Computed values

Calculations on CeAgAuGa2 in P4/nmm with DFT-r2SCAN yield a total magnetic moment per atom of 0.22 μB/atom.

Calculations on Ce2Se2BrCl in P-4m2 (+1% uniaxial strain along [001]) with PBEsol+SOC yield a total magnetic moment per atom of 0.30 μB/atom.

Calculations on Sc3CoAg2 in P4/mmm (+2.25% (001) biaxial strain) with DFT-PBEsol yield a total magnetic moment per atom of 0.08 μB/atom.

With DFT-HSE06, we obtain for MnFeCd in Pnma a total magnetic moment per atom of 2.44 μB/atom.

Calculations on Mg4MnCd3S4Te4 in Cm (+4.5% uniaxial strain along [010], other dimensions held) with DFT-HSE06 yield a total magnetic moment per atom of 0.31 μB/atom.

Calculations on FeAu8 in I4/mmm with rMS-RPBEl yield a total magnetic moment per atom of 0.36 μB/atom.

With DFT-HSE06, we obtain for BeMnSe2 in I-42d a total magnetic moment per atom of 0.00 μB/atom.

With DFT-PBEsol, we obtain for CrNi3 in Pmmm (remark: doubtful) a total magnetic moment per atom of 0.10 μB/atom.

With v2-sregTM, we obtain for FeIrCuZn in F-43m a total magnetic moment per atom of 0.83 μB/atom.

With DFT-PBEsol, we obtain for Cr3Co7 in C2/m (on the lattice of Cr3Ir7) (remark: doubtful) a total magnetic moment per atom of 0.55 μB/atom.

With AM05, we obtain for Fe2NiZnC in P4/mmm (spins 120° spiral) a total magnetic moment per atom of 0.00 μB/atom.

With DFT-r2SCAN, we obtain for Ni3Ir2Co5 in P3m1 (at the lattice parameters of Ru3Ir2Co5) a total magnetic moment per atom of 1.32 μB/atom.

Calculations on MgV2S4 in Fd-3m (parallel (FM) spin order) with SCAN+rVV10 yield a total magnetic moment per atom of 0.57 μB/atom.

With DFT-PBEsol, we obtain for B19 TiAu martensite (-1.5% uniaxial strain parallel to [010]) a total magnetic moment per atom of 0.25 μB/atom.

Calculations on CrZn3Se4 in P-43m (spins ferromagnetic) with DFT-HSE06 yield a total magnetic moment per atom of 0.50 μB/atom.

With DFT-HSE06, we obtain for Mn2TaNbO8 in P2 a total magnetic moment per atom of 0.67 μB/atom.